DFT results

r2SCAN+rVV10 run on unsupported (101) nanosheet comprising 12 cationic layers of orthorhombic Pca21-Hf0.5Zr0.5O2, polar c axis, layer-by-layer Hf/Zr ordering, no adsorbates (remark: not checked against measurements; it may have no barrier to the lower form; only metastable; the k-mesh can miss a band edge) finished: ionization energy I at the face with positive polarization charge = 3.36 eV, IP on the negative side of the polarization = 6.72 eV, electron affinity (positive polarization face) = 1.83 eV, electron affinity E_vac − EC on the side with negative bound polarization charge = 5.18 eV, theoretical electronic band gap (counting any surface states) = 1.53 eV